Within RPBE, a single Cu adatom on two layers of pseudomorphic Au on Ru(0001) (remark: not checked against measurements; the added element's arrangement is assumed) is found to have a hopping barrier along the easiest diffusion direction of 0.190 eV.
Within GGA-PBEsol, a single Ti atom adsorbed on Cu(110) (remark: the same calculation in r2SCAN+rVV10 missed its lab check on barriers; the adatom is metastable, as it's lower once it enters or rearranges the surface) is found to have a hopping barrier along the easiest diffusion direction of 0.138 eV, an adatom migration barrier for hopping in the second most favorable direction of 1.715 eV and an Ea for exchange with a surface atom of 0.107 eV.
Within GGA-PBEsol, a single S atom adsorbed on Mo(110) (remark: the same calculation in r2SCAN+rVV10 missed its lab check on barriers) is found to have a hopping barrier along the easiest diffusion direction of 0.688 eV.
a single Nb adatom on a 1-ML pseudomorphic Nb film on W(110) was studied in GGA-PBEsol (remark: not checked against measurements; the added element's arrangement is assumed), where its hopping barrier along the easiest diffusion direction equals 0.278 eV.